Simulation summary

formula	symmetry	case	theory	remark	migration barrier for diffusion within the (001) plane (without zero-point energy) [eV]	migration barrier for diffusion within the (001) plane (with zero-point energy from r2SCAN) [eV]
TiB₂	P6/mmm, no. 191	interstitial carbon (Cᵢ) diffusion	PBEsol on rescaled r2SCAN geometries	not checked against measurements; one hop wasn't confirmed by a DFT saddle, so a barrier may be higher; reaching this path from the most stable site may cost more	0.11	0.10
Ru₂Al₃	I4/mmm, no. 139	interstitial helium (Heᵢ) diffusion	PBEsol on rescaled r2SCAN geometries	not checked against measurements; reaching this path from the most stable site may cost more	0.41	0.37